DFT results

| compound | symmetry | case | functional | result |
|---|---|---|---|---|
| FeRh2In | Fm-3m | (110) surface, 8.7 Å film | PBEsol+DMFT | largest lasting moment of a d shell in the paramagnet 3.024 μB; largest instantaneous moment of a d shell 3.143 μB |
| (001) triclinic LiCdBO3 surface | P-1 | 11.0 Å thick film | HSE06 | mean distance to the nearest neighbour 1.589 Å; distance between the film's outermost nuclei 8.976 Å; shortest distance between two atoms 1.363 Å |
| orthorhombic Fr2NiH2F2 | Fmmm | - | PBEsol | formation energy -1.17 eV per atom |
| B20 RuGe | - | - | PBEsol+DMFT | largest lasting moment of a d shell in the paramagnet 0.078 μB; largest instantaneous moment of a d shell 1.467 μB |
| Co3NiSiGe | Pmn21 | (100) surface, 3.7 Å film | PBEsol | mean distance to the nearest neighbour 2.366 Å; distance between the film's outermost nuclei 2.255 Å; shortest distance between two atoms 2.259 Å |
| (010) monoclinic In2ZrTe3 surface | C2/m | 12.8 Å thick film | HSEsol | calculated band gap 0.44 eV |
| monoclinic ZrNb2Te6 | C2/m | atomically thin sheet, 2-layer slab | LDA | calculated band gap 0.00 eV |
| monoclinic Ag2CuAl4 | Cm | - | r²SCAN | density of states within about 0.4 eV of the Fermi level 0.293 states/eV per atom |
| orthorhombic Zr2Nb2BiSb | Cmcm | - | r2SCAN+SOC | volume 21.8 Å³ per atom |
| monoclinic SnSi5C6 | Cm | - | r²SCAN | calculated widest gap near the Fermi level 2.341 eV; calculated gap between filled and empty levels 2.341 eV |
| GaAl5P6 | P31m | O substituting for P (site 2 of 3), 1 in 18 | MACE-MPA-0 (machine-learned potential) | substitution energy -1.72 eV |
| Hf2Si | - | thin film exposing the (100) face, thickness ≈ 10 Å, Nb substituted for the outermost Hf | WC | density of states within about 0.2 eV of the Fermi level 0.956 states/eV per atom |